ordered Cd0.2Zn0.8S0.4Te0.6 (Cm, #8)
functional: PBEsol
remark: doubtful
hole conductivity effective mass (directional harmonic mean): 0.207 mₑ

ordered Ba0.5Sr0.5Al2S2Se2 (C222, #21)
functional: mBJ
hole conductivity effective mass (directional harmonic mean): 0.996 mₑ

Ba3HfTiMnO9 (P3m1)
functional: rMS-RPBEl
remark: doubtful
hole conductivity effective mass (directional harmonic mean): 1.223 mₑ

BaSrCaPbSe4 (P2/m, #10)
functional: PBEsol
remark: doubtful
hole conductivity effective mass (directional harmonic mean): 0.472 mₑ

Mg4SnSeS2Te2 (Pm)
functional: r2SCAN
hole conductivity effective mass (directional harmonic mean): 0.665 mₑ
optical transition energy (median): 4.416 eV
alloy formation enthalpy from the R3m parent compounds Mg4SnS3Te2 and Mg4SnSe3Te2: 1.317 meV per atom

ZnPS3 (P-1), sheet, 1 layer
functional: LDA
remark: doubtful
hole conductivity effective mass (directional harmonic mean): 0.843 mₑ

calcium magnesium molybdenum oxide CaMgMo2O8 (P2, #3)
functional: r2SCAN
remark: doubtful
hole conductivity effective mass (directional harmonic mean): 3.329 mₑ

InAl2AsSb2 (Imm2, #44)
functional: r²SCAN+rVV10
hole conductivity effective mass (directional harmonic mean): 0.172 mₑ

K2PtI3Br (Amm2)
functional: TPSS
remark: doubtful
hole conductivity effective mass (directional harmonic mean): 2.276 mₑ

ordered Mg0.5Cd0.5Te0.25Se0.75 (C2, #5)
functional: HSE06
hole conductivity effective mass (directional harmonic mean): 0.399 mₑ
G_Hill: 16.10 GPa
Young's modulus (Voigt–Reuss–Hill average): 43.28 GPa
alloy formation enthalpy from the I-42d parent compounds MgCdSe2 and MgCdTe2: 9.446 meV per atom
ν_H: 0.344
polycrystalline longitudinal sound velocity: 3.863 km s⁻¹

InGa3TeSe3 (Cm)
functional: r²SCAN+D3(BJ)
hole conductivity effective mass (directional harmonic mean): 0.293 mₑ

SbNSe (P21/c, #14)
functional: TASK
remark: doubtful
hole conductivity effective mass (directional harmonic mean): 0.308 mₑ

ordered AgGaSe0.75S1.25 (P1, #1)
functional: PBEsol
hole conductivity effective mass (directional harmonic mean): 0.308 mₑ
G_Hill: 20.67 GPa
Young's modulus (Voigt–Reuss–Hill average): 56.14 GPa
frequency of the highest optical mode at Γ in the computed cell: 351.2 cm^-1
alloy formation enthalpy from the Pna21 parent compounds AgGaS2 and AgGaSe2: 4.808 meV per atom
ν_H: 0.358

Hf3SnS8 (P2/m), sheet, 1 layer
functional: rVV10
hole conductivity effective mass (directional harmonic mean): 0.378 mₑ

Bi2TeSe3Cl8 (P1, #1)
functional: vdW-DF-cx
remark: doubtful
hole conductivity effective mass (directional harmonic mean): 1.828 mₑ

In2SSe2 (C2/m, #12)
functional: r²SCAN+rVV10
hole conductivity effective mass (directional harmonic mean): 0.749 mₑ

ordered Cs0.5K0.5AlTe2 (C2, #5)
functional: r2SCAN
hole conductivity effective mass (directional harmonic mean): 0.853 mₑ
G_Hill: 5.06 GPa
Young's modulus (Voigt–Reuss–Hill average): 13.31 GPa
ν_H: 0.317
polycrystalline longitudinal sound velocity: 2.221 km s⁻¹
polycrystalline transverse sound velocity: 1.151 km s⁻¹

ordered WSe0.5Te1.5 (P2/m, #10)
functional: rVV10
hole conductivity effective mass (directional harmonic mean): 1.484 mₑ
G_Hill: 29.04 GPa
Young's modulus (Voigt–Reuss–Hill average): 71.03 GPa
ν_H: 0.223

ordered AgAlS0.5Te1.5 (C2, #5)
functional: PBEsol
hole conductivity effective mass (directional harmonic mean): 0.265 mₑ
G_Hill: 18.18 GPa
Young's modulus (Voigt–Reuss–Hill average): 49.04 GPa
frequency of the highest optical mode at Γ in the computed cell: 390.7 cm^-1
ν_H: 0.349
polycrystalline longitudinal sound velocity: 3.876 km s⁻¹

AgCuAl2S4 (I-42m)
functional: PBEsol
hole conductivity effective mass (directional harmonic mean): 0.535 mₑ
G_Hill: 27.07 GPa
Young's modulus (Voigt–Reuss–Hill average): 73.32 GPa
second-order elastic constant C11: 107.6 GPa
second-order elastic constant C12: 75.85 GPa

francium thorium iodide Fr2ThI6 (P-3m1, #164)
functional: r2SCAN
remark: doubtful
hole conductivity effective mass (directional harmonic mean): 1.160 mₑ

CuI2Cl (P21/m, #11)
functional: PBEsol
hole conductivity effective mass (directional harmonic mean): 1.546 mₑ
G_Hill: 10.05 GPa
Young's modulus (Voigt–Reuss–Hill average): 25.68 GPa
frequency of the highest optical mode at Γ in the computed cell: 221.1 cm^-1
ν_H: 0.277
polycrystalline longitudinal sound velocity: 2.552 km s⁻¹

CoS2O6F2 (P-3, #147), isolated sheet, 2-layer slab
functional: rVV10
remark: doubtful
hole conductivity effective mass (directional harmonic mean): 6.665 mₑ

ordered In0.25Ga0.75P0.75Sb0.25 (Pm, #6)
functional: r2SCAN
remark: doubtful: the gap is so narrow that the bands may be inverted
hole conductivity effective mass (directional harmonic mean): 0.129 mₑ

barium cadmium titanium selenide BaCdTiSe4 (P21/m, #11)
functional: PBEsol
hole conductivity effective mass (directional harmonic mean): 0.892 mₑ

InAl4GaSe5S (Cm)
functional: rev-vdW-DF2
hole conductivity effective mass (directional harmonic mean): 0.356 mₑ
alloy formation enthalpy from the Cm parent compounds InGa5Se5S and InAl5Se5S: -9.646 meV per atom

HfTeSe4 (C2/m), sheet, 3 layers
functional: r²SCAN+D3(BJ)
hole conductivity effective mass (directional harmonic mean): 0.196 mₑ

GaAlBAs3 (Cm)
functional: r²SCAN+rVV10
hole conductivity effective mass (directional harmonic mean): 0.196 mₑ

CdSnSCl2 (Cmcm)
functional: MS-B86bl
hole conductivity effective mass (directional harmonic mean): 1.557 mₑ

LaTlSeTe (R3m, #160)
functional: LDA
hole conductivity effective mass (directional harmonic mean): 0.320 mₑ

CuAgAl2S2Te2 (P1, #1)
functional: vdW-DF-cx
hole conductivity effective mass (directional harmonic mean): 0.384 mₑ

Fr3HBrF (C2/m, #12)
functional: PBEsol
remark: doubtful
hole conductivity effective mass (directional harmonic mean): 6.360 mₑ